Q: What does RPA@r2SCAN give for NaAuTe (F-43m) (remark: doubtful: it includes the strain energy of another functional's geometry)?
A: The formation energy per atom is -0.53 eV atom⁻¹.

Q: What does r2SCAN give for ordered CsK1.5Na0.5H2Cl (C2)?
A: The formation energy per atom is -0.89 eV atom⁻¹.

Task: estimate the PBEsol result for the zinc magnesium sulfide Zn5MgS6 (C2/m).
Answer: formation energy per atom -0.71 eV atom⁻¹

Task: estimate the r2SCAN+SOC result for In2Ga4N3Sb3 (P3m1).
Answer: formation energy per atom 0.07 eV atom⁻¹

Task: estimate the r2SCAN result for intermetallic Fe2Mn2Al (R-3m).
Answer: formation energy per atom -0.08 eV atom⁻¹

Q: What does PET-OMat-S (machine-learned potential) give for Sn2Sb2Te5 (Cm)?
A: The formation energy per atom is -0.18 eV atom⁻¹.

Task: estimate the HSE06 result for the tungsten titanium nitride W5TiN6 (P-6m2).
Answer: formation energy per atom -0.36 eV atom⁻¹

Q: What does MACE-MPA-0 (machine-learned potential) give for the tin magnesium sulfide Sn4MgS5 (R-3m)?
A: The formation energy per atom is -0.57 eV atom⁻¹.

Task: estimate the PET-OMAD-S (machine-learned potential) result for ordered TaZr0.5Ti0.5N2 (P3m1).
Answer: formation energy per atom -1.61 eV atom⁻¹

Q: What does HSE06 give for ordered Al0.25Ga0.75Se (C2)?
A: The formation energy per atom is -0.60 eV atom⁻¹.

Task: estimate the PBEsol result for the rubidium silver selenide RbAgSe (P6_3/mmc).
Answer: formation energy per atom -0.66 eV atom⁻¹

Q: What does HSE06 give for Mg2La2Pd (I4/mmm)?
A: The formation energy per atom is -0.40 eV atom⁻¹.

Task: estimate the r2SCAN+rVV10 result for intermetallic Ta2BeCo3 (R-3m) (remark: doubtful: it includes the strain energy of another functional's geometry).
Answer: formation energy per atom -0.17 eV atom⁻¹

Task: estimate the vdW-DF3-opt1 result for In3Al3P5Sb (Cm) (remark: doubtful: it includes the strain energy of another functional's geometry).
Answer: formation energy per atom -0.33 eV atom⁻¹

Task: estimate the LDA result for intermetallic TaVPd10 (C2/m) (remark: doubtful: it includes the strain energy of another functional's geometry).
Answer: formation energy per atom -0.30 eV atom⁻¹

Q: What does PET-MAD-S 1.6 (machine-learned potential) give for the sodium tin fluoride Na2SnF6 (P-31m)?
A: The formation energy per atom is -2.95 eV atom⁻¹.

Task: estimate the PBEsol result for the barium gold nitride Ba2AuN (R3m).
Answer: formation energy per atom -0.55 eV atom⁻¹

Task: estimate the r2SCAN result for ordered InP0.25As0.5Sb0.25 (P-4m2).
Answer: formation energy per atom -0.33 eV atom⁻¹

Task: estimate the PBEsol result for Sn2Ge3C5Si2 (P1).
Answer: formation energy per atom 0.61 eV atom⁻¹

Task: estimate the PET-OMAD-S (machine-learned potential) result for intermetallic CaLu3 (P-6m2).
Answer: formation energy per atom 0.09 eV atom⁻¹

Task: estimate the PBEsol result for V3Mo3Al2C4 (P-3m1).
Answer: formation energy per atom -0.34 eV atom⁻¹

Task: estimate the PBEsol result for ordered Sr0.5Ca0.5CuSi (P4mm).
Answer: formation energy per atom -0.39 eV atom⁻¹

Task: estimate the PET-OMAD-S (machine-learned potential) result for ordered In0.4Ga0.6P0.4Sb0.6 (R3m).
Answer: formation energy per atom -0.12 eV atom⁻¹

Q: What does HSE06 give for the manganese aluminum silicide MnAlSi (I4/mmm)?
A: The formation energy per atom is 0.23 eV atom⁻¹.

Task: estimate the MS-B86bl result for intermetallic TiCuZnAl (Pmmm) (remark: doubtful: it includes the strain energy of another functional's geometry).
Answer: formation energy per atom -0.26 eV atom⁻¹

Q: What does HSE06 give for the titanium gallium tin nitride Ti4GaSnN2 (P-6m2) (remark: doubtful: it includes the strain energy of another functional's geometry)?
A: The formation energy per atom is -1.20 eV atom⁻¹.

Q: What does PET-MAD-S 1.6 (machine-learned potential) give for intermetallic MgZr2Ga (P4/mmm)?
A: The formation energy per atom is -0.29 eV atom⁻¹.

Task: estimate the r2SCAN result for intermetallic CdMg2Cu2 (I4/mmm).
Answer: formation energy per atom 0.20 eV atom⁻¹

Task: estimate the WC result for AgCuHgSnS4 (I-4).
Answer: formation energy per atom -0.32 eV atom⁻¹

Q: What does r2SCAN give for ordered ZrPtGe0.5Si0.5 (R3m)?
A: The formation energy per atom is -1.14 eV atom⁻¹.

Task: estimate the BLYP+D3(BJ) result for ordered Cd0.4Zn0.6S0.8Se0.2 (R3m) (remark: doubtful: it includes the strain energy of another functional's geometry).
Answer: formation energy per atom -0.83 eV atom⁻¹

Task: estimate the rVV10 result for ScGeTe3 (P-31m).
Answer: formation energy per atom -0.63 eV atom⁻¹